Calculated properties

[harmonic transition-state theory on rev-vdW-DF2] reaction MoF6* + SiH3* → MoF5* + SiH3F* on Si-terminated hexagonal MoSi2(10-11) (remark: this method missed its lab check on barriers; the surface itself rearranges; only an estimate, as no saddle converged; further bonds break past the saddle): log10(kf/s⁻¹) at 200 °C, per site at unit coverages = -5.9, log10(kf/s⁻¹) at 300 °C, per site at unit coverages = -2.7, log10(kf/s⁻¹) at 400 °C, per site at unit coverages = -0.4, base-10 logarithm of the per-site reverse rate constant in s⁻¹ at 300 °C and unit coverages = -4.7
[DFT (r2SCAN)] amorphous 1:1:2 indium-gallium-zinc oxide, Zn atom (bonded to 5 O at 1.96 to 2.32 Å), quenched structure 4, no defects (remark: such values missed their lab check; a learned potential made the glass): QCC C_Q for Zn-67 = -8.1 MHz, EFG asymmetry parameter η = 0.58
[a collision-limit estimate on ωB97M-V//PBE0-D3(BJ)] gas-phase reaction AlMe2(NCO) → AlMe2 + NCO (remark: not checked against measurements): log₁₀ of the upper-bound high-pressure-limit rate coefficient in s⁻¹ at 200 °C = -40.8, log₁₀ of the upper-bound high-pressure-limit rate coefficient in s⁻¹ at 300 °C = -30.5, log₁₀ of the upper-bound high-pressure-limit rate coefficient in s⁻¹ at 400 °C = -23.2
[ωB97M-V/SMD//B3LYP-D4 with 12 explicit outer waters] acid–base equilibrium [ScF(H2O)5]²⁺ ⇌ H⁺ + [ScF(OH)(H2O)4]⁺ in aqueous medium (remark: this method missed its lab check; the method's mean absolute error on like measurements is 1.6 log units): acid dissociation constant (pKa) at 25 °C = 1.8, standard free energy of reaction (ΔG°_r, 25 °C) = 10.1 kJ/mol
[ωB97X-D3(BJ)] protonolysis reaction MoOF4(g) + CH3OH(g) → MoO(CH3O)F3(g) + HF(g): molar reaction entropy ΔrS at T = 298 K and p = 1 bar = -1.3 J/(mol K), vibrational zero-point term in ΔrH = -6.1 kJ/mol
[r²SCAN on r²SCAN+rVV10 geometries] SiO2(101) (α-cristobalite, single SiOH: 4.9 nm⁻²), adsorbed product of the step O-HfCl3* + H2 → O-HfHCl2* + HCl (earlier: HfCl4 binds at O-H and loses Cl as HCl), surface concentration Γ = 0.61 nm⁻² (remark: the product may have lower forms): vacuum-level shift upon adsorption (vs. the adsorbate-free surface) = 0.42 eV
[r²SCAN with HSE06 band edges] normal spinel MgAl2O4, point defect Cr_Mg (remark: this method missed its lab check on levels): 0–0 transition energy for hole capture starting from charge state 0 = 4.10 eV, relaxation energy for hole capture in charge state 0 = 1.24 eV, mean energy of the phonons coupled to hole capture by a centre of charge 0 = 83 meV, lower bound on the Huang–Rhys factor S for hole capture in charge state 0 = 15.0, crossing-point barrier for nonradiative multiphonon hole capture by the center in charge state 0 = 1.66 eV, emission FWHM at 300 K for hole capture in charge state 0 = 0.78 eV
[r²SCAN+rVV10] clean (110) surface of tungsten, reaction Hf(NEtMe)4 → C12H31HfN4* + H* (by C-H scission; Hf(NEtMe)4 = tetrakis(ethylmethylamido)hafnium) at a full inhibitor layer of ethanol (bound by EtOH → C2H5O* + ½ H2; 6.7 per nm²), less one molecule per cell,, 1.48 nm² periodic slab model (remark: the reference layer relaxed to a lower form): partial charge of the reacting C atom at the transition state from Bader analysis = -0.24 e, partial charge of the reacting H atom at the transition state from Bader analysis = -0.20 e
[ωB97M-V//ωB97X-D3(BJ)] the gas-phase dissociation HfFCl2 → HfFCl + Cl (remark: not checked against measurements): BDE at 0 K = 5.09 eV
[DFT (PBEsol)] WSi2, (1 1 -1)-oriented surface, C11b structure, unreconstructed, vicinal to (110), third lowest-energy edge termination in PBEsol at midway chemical potentials, whose least coordinated atom is W with 5 neighbours, with 1 fewer Si atom per period than the crystal and its terraces would have (remark: not checked against measurements): workfunction = 3.98 eV
[DFT (r2SCAN)] N dangling bond (backed by two Si) near the interface of Si3N4 on the polar faces of GaN, 5.5 Å into the amorphous Si3N4 from interface 1, the Ga face, (0001), of GaN against Si3N4, total charge 0, reaction: N• + H2 → N-H + H (remark: one path at one site in one model; the released atom ends up bonded, not free; the start is hardly a minimum; only H's modes are counted; not checked against measurements): ZPE(TS) − ZPE(initial state), H isotope = -0.072 eV, ΔZPE of the forward barrier for D = -0.051 eV, zero-point energy correction to the reverse barrier for hydrogen = -0.068 eV, zero-point vibrational energy correction to the reverse activation barrier, deuterium isotope = -0.048 eV, ZPE(final state) − ZPE(initial state), H isotope = -0.004 eV, ZPE(final state) − ZPE(initial state), D isotope = -0.003 eV
[CCSD(T)//ωB97X-D3(BJ)] homogeneous gas reaction in which NbF5 and SiH2Cl2 swap ligands to yield NbClF4 and SiH2ClF (remark: not checked against measurements; its basis overbinds saddles with such heavy atoms, so the barrier is probably too low): enthalpy of activation at 298 K (singlet pathway, from separated reactants) = 39.0 kJ/mol
[ωB97M-V//r²SCAN+rVV10] HCl on bare beta-Ga2O3(010), coverage 0.73 per nm², reacted: split into Cl (on Ga) and H (on O), 1 Cl-H bond opened (remark: not checked against measurements; the surface is metastable, as it has a lower form; other products may be lower): reactive adsorption energy E_ads vs. gas-phase adsorbate (more negative = stronger binding) = -2.95 eV
[ωB97M-V/SMD//B3LYP-D4 with 12 explicit outer waters] aqueous [Si(C3H2O4)(OH)4]²⁻, trigonal bipyramidal, singlet, ligand bound by 1 carboxyl O; ligand, in any protonation state: malonate (remark: a species often fell apart among outer waters): Σq_IAO(outer H2O) = -0.44 e
[RPBE on r²SCAN+rVV10 geometries] polar Pca2_1 Hf0.5Zr0.5O2(001) slab between the (110) faces of two molybdenum electrodes shorted together, 8 cation planes thick, ordered alloy, bcc Mo strained to fit the film, abrupt single-domain model, polarization counted from cubic fluorite, with 1/2 O removed and 1/2 N added for each outermost cation at its top interface, polarized away from the top interface (remark: not checked against measurements): change in the top electron barrier on going from the stoichiometric to the off-stoichiometric interface = -0.11 eV
[PBE0-D3(BJ)] gas-phase reaction Nb(NEt2)5 → Nb(NEt2)4 + NEt2: interatomic distance from niobium to the nitrogen atom of the leaving ligand in the reactant = 2.060 Å, Σ(Wiberg-Mayer bond orders) to the leaving ligand = 0.88, relaxed force constant of the bond that breaks = 231 N/m, Bader charge of the leaving ligand in the reactant = -0.51 e, bond snapping energy (electronic, unrelaxed fragments) = 334 kJ/mol
[DD-PBE0 on HSE06 geometries] wurtzite ZnO (space group P63mc), N on O's site, charge +2, spin 1/2, about Cs symmetry, nucleus: Zn with 3 O at 1.95 to 1.96 Å and 1 N at 2.13 Å, 2.13 Å from the atom with the most spin, mean of 2 alike (remark: this charge is never the stable one): ⁶⁷Zn quadrupolar coupling constant CQ = 21.6 MHz, spin density integrated over the atom's Voronoi cell = 0.037 electrons
[PBE0-D3(BJ)] gas-phase reaction SiMe2F2 → SiMeF2 + Me: interatomic distance from silicon to the carbon atom of the leaving ligand in the reactant = 1.844 Å, Σ(Wiberg-Mayer bond orders) to the leaving ligand = 0.86, relaxed force constant of the bond that breaks = 315 N/m, Bader charge of the leaving ligand in the reactant = -0.69 e, bond snapping energy (electronic, unrelaxed fragments) = 446 kJ/mol
[transition-state theory on ωB97M-V//r²SCAN+rVV10] 4H-polytype SiC, (000-1) surface with bilayer steps, remaining dangling bonds terminated by H, reaction BH3(g) → BH2* + H* (dissociative adsorption; BH2 goes to the C atom and H to the Si atom) at an atom of a step's edge and a top atom bonded to it (bare Si and bare C), 2.62 nm² simulation cell (remark: r2SCAN+rVV10 missed its lab check on barriers): log10[k(1100 °C)/s⁻¹], starting from the adsorbed state = 12.3, log10[k(1350 °C)/s⁻¹], starting from the adsorbed state = 12.4, log10[k(1600 °C)/s⁻¹], starting from the adsorbed state = 12.4
[PBEsol ΔSCF on r²SCAN geometries] sapphire (Al2O3), point defect Au_Al, charge -2, atom: O with 3 Al at 1.78 to 1.87 Å, 2.7 Å from the defect (remark: such values missed their lab check): O 1s core-level shift relative to the perfect crystal = -1.72 eV
[r²SCAN+rVV10//rev-vdW-DF2] reaction Ir(CH2CHCH2)3(g) + 3/2 Al(CH3)2Cl(g) → IrAl(s) + 1/2 AlCl3(g) + 3 CH3CHCH2(g) + 3/2 C2H2(g) + 3/2 H2(g) (remark: this method missed its lab check, putting depositions too far uphill): reaction energy (electronic) = 1.11 eV, ΔG_rxn (200 °C, each gas at 1 bar) = -1.92 eV, ΔG_rxn (300 °C, each gas at 1 bar) = -2.47 eV, ΔG_rxn (400 °C, each gas at 1 bar) = -3.02 eV
[DFT (r2SCAN)] c-Si (Fd-3m) containing 1.5×10²¹ In atoms per cm³ on lattice sites (3.12 at.%), neutral dopants in a periodic supercell, undoped r2SCAN lattice parameters (remark: the same calculation in HSE06 missed its lab check): effect of spin-orbit interaction on the optical effective mass m*_opt (pure host, rigid bands, equal hole count) = 1 %
[transition-state theory on r²SCAN+rVV10] amorphous InGaZnO4 with 6.9 OH/nm², reaction O-[C3H9Si]* + Hf(NMe2)4 → O-Hf(NMe2)3* + [C3H9Si]NMe2 (Hf(NMe2)4 = tetrakis(dimethylamido)hafnium) at a full inhibitor layer of (dimethylamino)trimethylsilane (bound by SiMe3(NMe2) + H* → SiC3H9* + C2H7N; 3.4 per nm²), surface cell area 1.16 nm², p = 10 Pa (remark: not checked against measurements; from a constrained structure, not a true saddle; one patch of a glass that a learned potential made; the slab has a lower form; with estimated vibrations): base-10 logarithm of the per-site net rate in s⁻¹ at 150 °C, assuming no competing reactions = -30.8, base-10 logarithm of the per-site net rate in s⁻¹ at 250 °C, assuming no competing reactions = -26.0, base-10 logarithm of the per-site net rate in s⁻¹ at 350 °C, assuming no competing reactions = -22.7
[ωB97X-D3(BJ)] gaseous VOF⁻, quartet, anion of: fluorooxovanadium: ω_harm (mode 1 of 3, numbered by increasing wavenumber) = 158 cm^-1, ω_harm (mode 2 of 3, numbered by increasing wavenumber) = 548 cm^-1, ω_harm (mode 3 of 3, numbered by increasing wavenumber) = 946 cm^-1
[DFT (r2SCAN)] Si dangling bond (backed by three N) near the interface of SiO2 on Si3N4, 6.8 Å into the amorphous Si3N4 from interface 1, Fermi level at the VBM of amorphous Si3N4, against H2 molecules (remark: one site in one model; a nearby site is lower; a lower state of another sort isn't counted; not checked against measurements): ΔEf (q = 0) from the H-terminated site = 1.46 eV
[ωB97M-V//ωB97X-D3(BJ)] gaseous ScHCl2, name: dichlorohydridoscandium: Sc 3d character of the excess-electron orbital in the relaxed anion = 60 %, Sc 4s character of the excess-electron orbital in the relaxed anion = 23 %, fraction of the relaxed anion's excess-electron orbital outside the occupied free-atom shells = 17 %, excess-electron orbital RMS radius (optimised anion) = 1.6 Å
[one-shot HSE06 on r²SCAN+rVV10 orbitals and geometries] a free-standing (001) film of 4 cation layers cut from anatase (I41/amd) TiO2, bare (remark: not checked against measurements; one-shot gaps come out too wide in this compound; the k-mesh can miss a band edge): electron affinity E_vac − EC (avg. of both sides) = 3.58 eV, theoretical energy gap (counting any surface states) = 3.92 eV
[ωB97M-V//ωB97X-D3(BJ)] gaseous Rh(NMe2)3, name: tris(dimethylamido)rhodium: spin degeneracy of the electronic ground state = 1
[DFT (LDA)] antiparallel bilayer of WSi2N4 in AbBcBbA CbBaBbC stacking, anion positions in capital letters, lowest atomic plane first (remark: not checked against measurements): energy relative to AbBcBbA BaAcAaB stacking = 40.28 meV per unit cell, vertical separation between the closest atomic planes of neighboring layers = 3.187 Å, interlayer C-mode frequency (rigid-layer approximation) = 5.6 cm^-1, interlayer breathing mode of rigid layers = 19.6 cm^-1
[rev-vdW-DF2] the reaction CH2CHCHCHO* + O* → CH2CHCHCO* + OH* on Rh(111) (remark: this method missed its lab check): ΔE‡ from the separately adsorbed reactants = 1.31 eV
[r²SCAN+rVV10//rev-vdW-DF2] loss of one H atom from adsorbed HCOOH to the Ru(10-15) surface, leaving HCOO* and H* (remark: the same calculation in rev-vdW-DF2 missed its lab check): activation energy from the adsorbed reactant = 0.60 eV, energy of the activated complex relative to the reactant in the gas phase = -1.00 eV
[rev-vdW-DF2//r²SCAN+rVV10] Si(111) with one H on each top Si atom, etch step (*Si)GeI3 + HF(g) → *SiH + GeI3F(g) (HF breaking the last Ge-Si back bond), in-plane supercell area: 1.15 nm2 (remark: r2SCAN+rVV10 missed its lab check on barriers): Ea from the adsorbed state = 2.19 eV, energy of the TS referenced to the separated reactants = 1.95 eV, Ea,rev (from the adsorbed products) = 1.98 eV